Computed values

Crystal  Space group  System  Functional  Remark  Defect formation enthalpy ΔHf [eV]
WTaS4  R3m  Va_Ta^0 defect, pure-element reservoirs, 24-atom supercell  r²SCAN+D3(BJ)  -  5.83
Sn3Al2Zn3N8  Pm  Va_Al^0 defect (site 2 of 2), pure-element reservoirs, 32-atom supercell  r2SCAN meta-GGA  -  6.62
AlGa2As3  R3  Va_As^0 defect (site 3 of 4), pure-element reservoirs, 48-atom supercell  SevenNet-l3i5+D3(BJ) (machine-learned potential)  -  2.73
C14 Os2Yb  -  Va_Os^0 defect (12-fold site), in the ytterbium-rich limit, using a cell of 36 atoms  HSE06 hybrid DFT  doubtful: it includes the strain energy of another functional's geometry  1.85
Mg3Zn4S2Se5  R3m  neutral S interstitial, 42-atom cell, from the pure elements  r²SCAN+D3(BJ)-ATM  -  1.18
AlIr2TaSr  I-4m2  Va_Ir^0 defect, pure-element reservoirs, 25-atom supercell  DFT-LDA  doubtful: it includes the strain energy of another functional's geometry  3.28
Zn5NiSc6  Cmmm  Zn_Sc^0 defect (next to 1 Ni, 6 Sc and 7 Zn), pure-element reservoirs, 36-atom supercell  PET-OMAD-S (machine-learned potential)  -  0.61
Pt9CuSn2  P4/mmm  neutral Cu-on-Pt antisite (site 3 of 4), 24-atom cell, from the pure elements  HSE06 hybrid DFT  doubtful: it includes the strain energy of another functional's geometry  0.04
Al3Zn9Mo2  P-3m1  Va_Zn^0 defect (next to 2 Mo and 8 Zn), pure-element reservoirs, 42-atom supercell  HSE06 hybrid DFT  doubtful: it includes the strain energy of another functional's geometry  0.88
MoBaSbO6  P312  Sb_i^0 defect, pure-element reservoirs, 27-atom supercell  r2SCAN meta-GGA  doubtful: the cell, or its vacuum, may be too small for this result  4.86
Lu2SrO4  Cmcm  Lu_Sr^0 defect, pure-element reservoirs, 28-atom supercell  r²SCAN+SOC  -  0.82
ordered Zr0.5Ti0.5IrCoZn  P-4m2  Va_Zn^0 defect (site 2 of 2), pure-element reservoirs, 32-atom supercell  DFT (PBEsol)  -  2.65
Au2Y2Si3  P21/m  Va_Si^0 defect (6-fold site), pure-element reservoirs, 28-atom supercell  PET-OMAD-S (machine-learned potential)  -  0.92
Ga2PtIrBa  P4/nmm  Ga_Ir^0 defect, pure-element reservoirs, 30-atom supercell  DFT-LDA  doubtful: it includes the strain energy of another functional's geometry  0.22
Ta3Ti  P4/mmm  Va_Ta^0 defect (next to 4 Ta and 4 Ti), in the titanium-rich limit, using a cell of 32 atoms  PET-OMAD-S (machine-learned potential)  -  2.48
Rh6Sc2B  Fm-3m  Va_B^0 defect, pure-element reservoirs, 36-atom supercell  MACE-MPA-0 (machine-learned potential)  -  2.24
In3PAsSb  P-4m2  P_i^0 defect, pure-element reservoirs, 24-atom supercell  HSE06 hybrid DFT  doubtful: it includes the strain energy of another functional's geometry  2.40
BiBa2KO  P4/mmm  Va_Bi^0 defect, pure-element reservoirs, 40-atom supercell  DFT (PBEsol)  -  3.17
GaMo2B  P63/mmc  Va_Mo^0 defect, pure-element reservoirs, 32-atom supercell  rev-vdW-DF2  doubtful: it includes the strain energy of another functional's geometry  2.36
YSO  Cmce  Va_O^0 defect, pure-element reservoirs, 36-atom supercell  r2SCAN meta-GGA  -  6.87
Sn2SiGe3  I-4m2  Va_Ge^0 defect (next to 4 Sn), pure-element reservoirs, 30-atom supercell  r2SCAN meta-GGA  -  1.43
LaLuCu2O2Se2  P4mm  neutral Cu-on-Lu antisite, 32-atom cell, from the pure elements  HSE06 hybrid DFT  doubtful: it includes the strain energy of another functional's geometry  7.50
Zr3YN4  Cmmm  Va_N^0 defect (next to 2 Y and 4 Zr), pure-element reservoirs, 32-atom supercell  PET-OMAD-S (machine-learned potential)  -  3.78
GaFe7  I4/mmm  Va_Ga^0 defect, in the gallium-rich limit, using a cell of 32 atoms  r²SCAN+rVV10  doubtful: it includes the strain energy of another functional's geometry  2.96
Ni2H  P-3m1  neutral Ni vacancy, 27-atom cell, Ni-rich  r2SCAN meta-GGA  -  0.77
Zn3Se2Te  C222  Va_Zn^0 defect (next to 3 Se and 1 Te), pure-element reservoirs, 24-atom supercell  r²SCAN+SOC  doubtful: it includes the strain energy of another functional's geometry  3.02
K3SiTe3  C2/m  Va_Te^0 defect (7-fold site), pure-element reservoirs, 28-atom supercell  r²SCAN+D3(BJ)  doubtful: it includes the strain energy of another functional's geometry  2.35
ordered Mg0.375Cd0.25Zn0.375O  P3m1  Va_Zn^0 defect (site 2 of 3), pure-element reservoirs, 48-atom supercell  DFT (PBEsol)  -  5.52
Fe2HfBa3O9  P-3m1  Va_Fe^0 defect, pure-element reservoirs, 30-atom supercell  optPBE-vdW  doubtful: it includes the strain energy of another functional's geometry  6.00
Ge2Si13C  Cm  Va_Si^0 defect (site 6 of 13), pure-element reservoirs, 32-atom supercell  HSE06 hybrid DFT  doubtful: it includes the strain energy of another functional's geometry  3.85
ZnSr2Ba  P4mm  Ba_Sr^0 defect (12-fold site), pure-element reservoirs, 32-atom supercell  HSE06 hybrid DFT  doubtful: it includes the strain energy of another functional's geometry  0.07
Ga2AlN3  Pm  neutral N vacancy (site 3 of 6), 24-atom cell, from the pure elements  LAK  doubtful: it includes the strain energy of another functional's geometry  4.46